We ran DFT-r2SCAN on an In atom (neighbours O at 2.12, 2.13, 2.18, 2.55 and 2.57 Å; H at 1.77 Å; nearest metal Ga at 3.31 Å; 1.77 Å from the defect) at an O vacancy holding one H (charge 0; as H on metal; the missing O was bonded to 1 In, 1 Ga and 2 Zn; nearest metals Ga at 1.8 Å, Zn at 2.1 Å, In at 2.4 Å, Zn at 2.5 Å and Ga at 3.5 Å) in melt-quenched amorphous InGaZnO$_4$ (quench rate 3 K/ps) (remark: a learned potential made the glass; it may ionize in a larger cell; this form is never the stable one in HSE06) and found that its s-like net spin within the atom's PAW radius is 0.006 electrons, its on-site p spin magnetisation within the PAW radius is 0.008 electrons and its atomic d spin population ρ$_d$ within the PAW radius is 0.002 electrons.

When an In atom (neighbours O at 2.07, 2.10, 2.13, 2.14 and 2.36 Å; nearest metal Ga at 3.13 Å; 4.28 Å from the defect) at an O vacancy (charge +1; the missing O was bonded to 1 In, 1 Ga and 2 Zn; nearest metals Zn at 1.8 Å, In at 2.0 Å, Zn at 2.3 Å, Ga at 2.5 Å and Zn at 3.2 Å) in amorphous 1:1:2 indium-gallium-zinc oxide is calculated with LAK on r2SCAN geometries (remark: a learned potential made the glass; it may ionize in a larger cell; this form is never the stable one in HSE06), the s-like net spin within the atom's PAW radius is 0.002 electrons, the on-site p spin magnetisation within the PAW radius is 0.000 electrons and the atomic d spin population ρ$_d$ within the PAW radius is 0.000 electrons.

When a Ga atom (neighbours O at 1.81, 1.85, 1.85 and 1.87 Å; nearest metal Ga at 3.03 Å; 4.96 Å from the defect) at an O vacancy holding one H (charge 0; as H on metal; the missing O was bonded to 1 In and 3 Ga; nearest metals Ga at 1.9 Å, Ga at 2.1 Å, In at 2.3 Å, Ga at 2.3 Å and In at 3.5 Å) in amorphous In-Ga oxide (In:Ga = 1:5) is calculated with DFT-r2SCAN (remark: a learned potential made the glass; it may ionize in a larger cell; this form is never the stable one in HSE06), the s-like net spin within the atom's PAW radius is 0.007 electrons, the on-site p spin magnetisation within the PAW radius is 0.006 electrons and the atomic d spin population ρ$_d$ within the PAW radius is 0.001 electrons.

We ran LAK on r2SCAN geometries on a Ga atom (neighbours O at 1.82, 1.85, 1.92, 1.98 and 2.20 Å; nearest metal Ga at 2.73 Å; 3.27 Å from the defect) at an O vacancy holding one H (charge 0; as H on metal; the missing O was bonded to 2 Ga and 2 Zn; nearest metals Zn at 1.8 Å, Ga at 1.9 Å, Zn at 2.2 Å, Ga at 2.3 Å and Ga at 3.2 Å) in amorphous Ga-Zn-O with Ga:Zn = 5:1 (remark: a learned potential made the glass; this form is never the stable one in HSE06) and found that its s-like net spin within the atom's PAW radius is -0.003 electrons, its on-site p spin magnetisation within the PAW radius is -0.004 electrons and its atomic d spin population ρ$_d$ within the PAW radius is 0.000 electrons.

We ran HSE06 on r2SCAN geometries on a Zn atom (neighbours O at 1.90 and 1.92 Å; nearest metal Zn at 2.83 Å; 1.67 Å from the defect) with the most spin in its sphere at an O vacancy (charge +1; the missing O was bonded to 1 Ga and 3 Zn; nearest metals Zn at 1.7 Å, Zn at 1.7 Å, Zn at 2.5 Å, Ga at 2.8 Å and Zn at 3.1 Å) in amorphous In-Ga-Zn oxide (In:Ga:Zn = 1:3:6) (remark: a learned potential made the glass; this form is never the stable one in HSE06) and found that its s-like net spin within the atom's PAW radius is 0.103 electrons, its on-site p spin magnetisation within the PAW radius is 0.062 electrons and its atomic d spin population ρ$_d$ within the PAW radius is 0.004 electrons.

When an In atom (neighbours O at 2.13, 2.15, 2.16, 2.19, 2.20 and 2.26 Å; nearest metal Zn at 2.90 Å; 5.13 Å from the defect) at an O vacancy holding one H (charge 0; as H on metal; the missing O was bonded to 1 In and 2 Ga; nearest metals In at 1.5 Å, Ga at 1.8 Å, Zn at 2.3 Å, Ga at 2.8 Å and Zn at 3.7 Å) in amorphous 1:2:1 indium-gallium-zinc oxide is calculated with DFT-r2SCAN (remark: a learned potential made the glass; this form is never the stable one in HSE06), the s-like net spin within the atom's PAW radius is 0.001 electrons, the on-site p spin magnetisation within the PAW radius is 0.001 electrons and the atomic d spin population ρ$_d$ within the PAW radius is 0.001 electrons.

When a Zn atom (neighbours O at 1.85, 1.87 and 1.99 Å; nearest metal Zn at 3.08 Å; 4.14 Å from the defect) at an O vacancy (charge +1; the missing O was bonded to 4 Zn; nearest metals Zn at 1.8 Å, Zn at 2.2 Å, Zn at 2.2 Å, Zn at 2.5 Å and Zn at 3.3 Å) in amorphous Ga-Zn-O with Ga:Zn = 1:2 is calculated with DFT-r2SCAN (remark: a learned potential made the glass; it may ionize in a larger cell; this form is never the stable one in HSE06), the s-like net spin within the atom's PAW radius is 0.005 electrons, the on-site p spin magnetisation within the PAW radius is 0.002 electrons and the atomic d spin population ρ$_d$ within the PAW radius is 0.001 electrons.

When a Zn atom (neighbours O at 1.94, 1.96 and 1.98 Å; nearest metal Ga at 2.80 Å; 1.84 Å from the defect) at an O vacancy (charge +1; the missing O was bonded to 1 Ga and 3 Zn; nearest metals Ga at 1.7 Å, Zn at 1.8 Å, Zn at 2.8 Å, Zn at 2.8 Å and Zn at 3.1 Å) in amorphous Ga-Zn-O with Ga:Zn = 1:5 is calculated with DFT-r2SCAN (remark: a learned potential made the glass; this form is never the stable one in HSE06), the s-like net spin within the atom's PAW radius is 0.022 electrons, the on-site p spin magnetisation within the PAW radius is 0.042 electrons and the atomic d spin population ρ$_d$ within the PAW radius is 0.022 electrons.

We ran HSE06 on r2SCAN geometries on a Zn atom (neighbours O at 1.88, 1.98, 1.99 and 2.05 Å; nearest metal Zn at 2.83 Å; 4.65 Å from the defect) at an O vacancy (charge +1; the missing O was bonded to 1 Ga and 3 Zn; nearest metals Zn at 1.6 Å, Zn at 1.7 Å, Zn at 2.4 Å, Ga at 3.1 Å and Ga at 3.3 Å) in amorphous Ga-Zn oxide (Ga:Zn = 1:1) (remark: a learned potential made the glass; this form is never the stable one in HSE06) and found that its s-like net spin within the atom's PAW radius is 0.002 electrons, its on-site p spin magnetisation within the PAW radius is 0.002 electrons and its atomic d spin population ρ$_d$ within the PAW radius is 0.001 electrons.

When an O atom (neighbours Zn at 1.95 Å (which has 4 O), Zn at 1.98 Å (5 O), Zn at 2.03 Å (4 O), In at 2.17 Å (5 O); 2.93 Å from the defect) at an O vacancy (charge +1; the missing O was bonded to 1 In, 1 Ga and 2 Zn; nearest metals Ga at 1.6 Å, In at 2.1 Å, Zn at 2.2 Å, Zn at 2.9 Å and Zn at 2.9 Å) in amorphous 5:1:6 indium-gallium-zinc oxide is calculated with HSE06 on r2SCAN geometries (remark: a learned potential made the glass; it may ionize in a larger cell; this form is never the stable one in HSE06), the s-like net spin within the atom's PAW radius is 0.007 electrons and the on-site p spin magnetisation within the PAW radius is 0.069 electrons.

When a Ga atom (neighbours O at 1.82, 1.87 and 1.94 Å; nearest metal Zn at 2.80 Å; 2.2 Å from the defect) with the most spin in its sphere at an O vacancy (charge +1; the missing O was bonded to 1 In and 2 Ga; nearest metals In at 2.1 Å, Ga at 2.2 Å, Ga at 2.4 Å, Ga at 3.2 Å and In at 3.8 Å) in amorphous 3:2:1 indium-gallium-zinc oxide is calculated with DFT-r2SCAN (remark: a learned potential made the glass; this form is never the stable one in HSE06), the s-like net spin within the atom's PAW radius is 0.161 electrons, the on-site p spin magnetisation within the PAW radius is 0.129 electrons and the atomic d spin population ρ$_d$ within the PAW radius is -0.002 electrons.

We ran HSE06 on r2SCAN geometries on an O atom (neighbours Ga at 1.89 Å (which has 4 O), Ga at 1.90 Å (3 O), Ga at 2.05 Å (6 O), Ga at 2.34 Å (5 O); 3.51 Å from the defect) at an O vacancy holding one H (charge 0; as H on metal; the missing O was bonded to 3 Ga; nearest metals Ga at 1.6 Å, Ga at 2.1 Å, Ga at 2.1 Å, Zn at 3.4 Å and Ga at 3.5 Å) in amorphous Ga-Zn-O with Ga:Zn = 2:1 (remark: a learned potential made the glass; this form is never the stable one in HSE06) and found that its s-like net spin within the atom's PAW radius is 0.005 electrons and its on-site p spin magnetisation within the PAW radius is 0.040 electrons.